Computed values

ordered Hf0.5Zr0.5O2 (Pmmn, No. 59) (-0.75% biaxial strain in the (001) plane) was studied in DFT-r2SCAN, where its volume per atom equals 11.0 Å³ per atom.